Y2ScTi3Pt3 [Amm2] was studied in r²SCAN, where its DOS within ~0.4 eV of EF equals 0.907 states/eV per atom and its E_mix (ref. ScTiPt and YTiPt, both P-62m) equals 2.438 meV atom⁻¹.
Within HSE, a neutral Mo-on-Ga antisite in MoCoGa [I4mm] (27-atom cell) (remark: doubtful) is found to have a net spin magnetization integrated over the cell of 14.82 μB.
Ni2AgAl3 [P4/mmm] was studied in GGA-PBEsol, where its DOS within ~0.4 eV of EF equals 0.330 states/eV per atom.
Neutral v_Sr (site 2 of 2) in Sr3ScTa2O9 [P-3m1] (30-atom cell, from the pure elements) was studied in HSE (remark: doubtful: it includes the strain energy of another functional's geometry), where its formation energy equals 0.91 eV.
Within r²SCAN, a (11-20)-oriented KNaCu2Te2 surface [P-3m1] (8.8 Å film) is found to have an average nearest-neighbor distance of 2.702 Å, a distance between the top and bottom atomic planes of the slab of 7.082 Å and a minimum nearest-neighbour distance of 2.428 Å.
NbCr6Ge6 [P6/mmm] was studied in GGA-PBEsol, where its DOS within ~0.4 eV of EF equals 0.966 states/eV per atom.
Neutral v_Ge in YRhGe [Pnma] (24-atom cell) was studied in GGA-PBEsol, where its DOS within ~0.4 eV of EF equals 0.580 states/eV per atom.
Hf substituting for Ba (site 1 of 2) in Ba3CaRu2O9 [P-3m1] (1 in 6) was studied in LAK (remark: doubtful: it includes the strain energy of another functional's geometry), where its substitution energy equals -0.94 eV.
Within HSE, La3In3Ga [P-1] is found to have a DOS within ~0.4 eV of EF of 0.649 states/eV per atom.
A sheet of ZrTi2Te6 [P-31m] (1 layer) was studied in SCAN+rVV10 (remark: doubtful: it includes the strain energy of another functional's geometry), where its ΔHf equals -0.73 eV/atom.
Ta5TiFe2 [P-4m2] was studied in GGA-PBEsol, where its V/N equals 15.6 A^3/atom.
Within r²SCAN+D3(BJ)-ATM, C substituting for S in Cu3AsS4 [I-42m] (1 in 16) is found to have a DOS within ~0.4 eV of EF of 0.311 states/eV per atom.